Computed values

compound & symmetry & system & method & remark & result & experiment \\
\hline
TaSbS₅ & I4mm, no. 107 & - & DFT (PBE) & - & volume 37.6 Å³/atom & - \\
MnFe2Al & R-3m & +2% biaxial strain in the (11-20) plane & SevenNet-l3i5+D3(BJ) (machine-learned potential) & - & strain energy per atom 9.371 meV/atom; average in-plane stress (σ_xx + σ_yy)/2 (tensile > 0) 6.451 GPa & - \\
HfSi₃C₄ & P3m1, no. 156 & - & DFT (PBEsol) & - & hole conductivity effective mass (directional harmonic mean) 2.101 m0 & - \\
TiN & Fm-3m & on the lattice of TiC & DFT (PBEsol) & - & density of electronic states g(E) within roughly 0.2 eV on either side of the Fermi level 0.443 states/eV per atom; mean Fermi velocity ⟨v_F⟩ 6.798 10⁵ m/s; polarization-averaged intraband plasma energy 7.455 eV; directionally averaged resistivity–mean free path product 6.195 10⁻¹⁶ Ω m² & unstrained TiN (Fm-3m): plasma energy 7 eV \\
LaSc₂S₄Br & P4/mmm, no. 123 & [001], [100] shear strain component = +3% & DFT (PBEsol) & - & calculated E_g^dir 0.682 eV & - \\
IrCu & R-3m & - & MACE-MPA-0 (machine-learned potential) & - & formation energy from the elements 0.09 eV per atom & - \\
MoReS4 & P-6m2 & at 2 GPa & PBE+D3(BJ) & - & volume 16.4 Å³/atom & - \\
Pb₂SSe & P4/mmm, no. 123 & biaxial ε_∥ = +1.2%, (110) plane & PET-OMat-S (machine-learned potential) & - & volume 29.2 Å³/atom & - \\
dimanganese antimonide & P4/nmm, no. 129 & - & DFT (PBEsol) & not the ground state; doubtful & lattice parameter c 6.240 Å; mean nearest-neighbour distance 2.622 Å & a = 4.078, c = 6.557 Å (Cu2Sb type) \\
Hf₂ZrTiO₈ & P4̄2m, no. 111 & +2.4% biaxial (001) strain at constant perpendicular cell length & PW91 & doubtful & m_e* 2.72 m0 & - \\
zirconium silicon telluride & P4/nmm, no. 129 & under uniaxial strain of -3% in the [110] direction & PBE+D3(BJ) & - & a-axis length 3.630 Å; lattice parameter c 9.264 Å; mass density 6.720 g/cm³; mean nearest-neighbour distance 2.721 Å; distance from silicon to the closest atom in its first coordination shell 2.532 Å; maximum distance from Si to its first-shell neighbors 2.788 Å & unstrained ZrSiTe (tetragonal, P4/nmm): a = 3.692 Å, density 6.309 g/cm³ (X-ray density from lattice parameters) \\
B₆As₅N & P31m, no. 157 & - & DFT (PBE) & - & m_e* 0.34 m0 & - \\
Au2NiSn & Fm-3m & - & MACE-MPA-0 (machine-learned potential) & - & volume 17.3 Å³/atom & - \\
Ga₄Al₃Sb₃As₄ & R3m, no. 160 & - & PET-MAD-S 1.6 (machine-learned potential) & - & volume 25.5 Å³/atom & - \\
ZrSnSSe₃ & P3m1, no. 156 & biaxial ε_∥ = +1%, (0001) plane & DFT (LDA) & - & volume 24.1 Å³/atom & - \\
MgZn₅O₆ & Cm, no. 8 & - & MACE-MPA-0 (machine-learned potential) & - & lowest optical-branch frequency at the BZ center (negative for an imaginary mode) 92.40 cm-1 & - \\